Relaxed structures from a DFT study of Mo(CH2CHCHCH2)3 adsorbed on Mo(110) precovered with 9.1 CO per nm²

They can include metastable forms and reference structures, such as a clean host or a free molecule. Learned potentials proposed many of the starting structures, and made any amorphous part.

A slab (C28H18Mo101O16), relaxed in rev-vdW-DF2 with the first 50 atoms held:
163
Lattice="13.6343 0 0 -4.5448 12.8545 0 0 0 27.5" pbc="T T F"
Mo 0 0 6
Mo 2.727 0 6
Mo 5.454 0 6
Mo 8.181 0 6
Mo 10.907 0 6
Mo -0.909 2.571 6
Mo 1.818 2.571 6
Mo 4.545 2.571 6
Mo 7.272 2.571 6
Mo 9.998 2.571 6
Mo -1.818 5.142 6
Mo 0.909 5.142 6
Mo 3.636 5.142 6
Mo 6.363 5.142 6
Mo 9.089 5.142 6
Mo -2.727 7.713 6
Mo 0 7.713 6
Mo 2.727 7.713 6
Mo 5.454 7.713 6
Mo 8.181 7.713 6
Mo -3.636 10.284 6
Mo -0.909 10.284 6
Mo 1.818 10.284 6
Mo 4.545 10.284 6
Mo 7.272 10.284 6
Mo 0.909 1.286 8.226
Mo 3.636 1.286 8.226
Mo 6.363 1.286 8.226
Mo 9.089 1.286 8.226
Mo 11.816 1.286 8.226
Mo 0 3.856 8.226
Mo 2.727 3.856 8.226
Mo 5.454 3.856 8.226
Mo 8.181 3.856 8.226
Mo 10.907 3.856 8.226
Mo -0.909 6.427 8.226
Mo 1.818 6.427 8.226
Mo 4.545 6.427 8.226
Mo 7.272 6.427 8.226
Mo 9.999 6.427 8.226
Mo -1.818 8.998 8.226
Mo 0.909 8.998 8.226
Mo 3.636 8.998 8.226
Mo 6.363 8.998 8.226
Mo 9.089 8.998 8.226
Mo -2.727 11.569 8.226
Mo 0 11.569 8.226
Mo 2.727 11.569 8.226
Mo 5.454 11.569 8.226
Mo 8.181 11.569 8.226
Mo 0.003 -0.001 10.437
Mo 2.753 0.002 10.446
Mo 7.27 2.595 10.44
Mo 9.987 2.558 10.45
Mo 3.623 5.138 10.447
Mo 6.365 5.144 10.431
Mo 9.093 5.148 10.445
Mo -1.799 5.151 10.444
Mo 2.735 7.712 10.415
Mo 5.454 7.711 10.438
Mo 8.18 7.721 10.423
Mo 10.891 7.71 10.415
Mo -0.915 10.281 10.423
Mo 4.546 10.286 10.423
Mo 7.269 10.285 10.434
Mo 9.999 10.271 10.415
Mo 6.387 12.85 10.434
Mo 5.44 0.013 10.457
Mo 8.17 0.017 10.479
Mo -0.892 2.567 10.47
Mo 1.812 2.56 10.472
Mo 4.549 2.551 10.482
Mo 0.917 5.112 10.454
Mo 0.003 7.713 10.478
Mo 1.796 10.307 10.483
Mo 9.088 1.283 12.585
Mo 5.433 3.916 12.65
Mo -0.917 6.468 12.601
Mo 0.905 8.991 12.59
Mo 3.617 9.026 12.643
Mo 9.069 9.026 12.65
Mo -2.766 11.531 12.581
Mo 2.649 11.619 12.64
Mo 5.441 11.572 12.644
Mo 3.671 1.225 12.663
Mo 0.966 1.255 12.711
Mo 11.815 1.311 12.675
Mo -0.058 3.84 12.711
Mo 2.701 3.807 12.71
Mo 8.123 3.852 12.709
Mo 10.87 3.908 12.691
Mo 1.825 6.422 12.723
Mo 7.269 6.449 12.672
Mo 4.541 6.453 12.667
Mo 9.971 6.468 12.66
Mo -1.871 8.974 12.693
Mo 6.346 9.015 12.666
Mo 8.196 11.595 12.683
Mo 6.447 1.338 12.78
Mo -0.074 11.504 12.786
C -1.22 4.768 14.209
C 10.817 2.012 14.294
C 1.708 4.943 14.298
C 7.149 4.924 14.297
C 2.83 9.798 14.319
C 2.433 1.972 14.444
C 4.515 4.392 14.383
C 9.951 4.575 14.367
C 9.239 7.216 14.405
C 6.592 7.295 14.409
C -0.443 9.735 14.446
C 5.595 9.744 14.418
C 8.415 9.716 14.449
C 4.796 12.232 14.399
C 7.888 2.087 14.474
C 3.944 7.131 14.486
C 1.352 7.242 14.482
H 0.49 9.109 14.521
C -3.12 11.507 14.549
C 7.634 12.35 14.468
C -0.013 2.248 14.582
H 2.507 3.087 14.584
H -0.664 7.057 14.648
C -1.646 7.56 14.578
Mo 5.386 0.126 14.685
H 8.28 3.119 14.663
H 0.171 3.335 14.716
C 1.146 1.494 14.891
C -1.59 8.958 14.88
H 8.62 1.467 14.993
C 3.619 1.333 15.087
C -0.145 11.027 15.102
C 6.595 2.031 15.22
H 12.754 1.979 15.178
H -2.355 6.998 15.177
H 6.093 2.989 15.262
O -1.234 4.92 15.392
O 10.606 2.104 15.455
O 4.323 4.454 15.545
O 9.767 4.683 15.52
O 1.576 4.804 15.475
O 7.071 4.891 15.478
O 2.633 9.998 15.468
H 1.083 0.691 15.621
O 3.847 7.292 15.633
O 9.146 7.301 15.569
O 6.496 7.416 15.565
O 1.217 7.462 15.624
H -2.298 9.378 15.595
O 8.26 9.823 15.6
O 5.447 9.853 15.57
O 4.692 12.425 15.551
O 7.553 12.547 15.617
H 4.122 2.12 15.661
H 0.762 10.849 15.717
O -3.195 11.473 15.715
H 3.268 0.528 15.76
H -0.961 11.332 15.768
H 2.826 12.256 16.236
C 6.322 1.303 16.435
C 2.007 12.812 16.696
H 5.635 1.827 17.111
H 1.594 12.366 17.603
